OH-terminated amorphous InGaZnO4 (6.9 OH nm⁻²), Si atom (in SiH2; bonded to 2 H, and to 2 O of the surface) of the adsorbed product of the step O-H* + O-SiH3* → (O)2SiH2* + H2 (earlier: SiH3(NiPr2) binds at O-H and loses NiPr2 as HNiPr2), adsorbed at a surface density of 0.86 × 10¹⁴ per cm² by r²SCAN+rVV10 (remark: one small patch, and a learned potential made the glass; the surface is metastable, as it has a lower form; the product may have lower forms) => length of the shortest silicon–hydrogen bond 1.48 Å, largest bond length d(Si–H) 1.50 Å, length of the Si-O bond to the substrate 1.63 Å, Δz above the uppermost heavy atom of the adsorbate-free surface 0.3 Å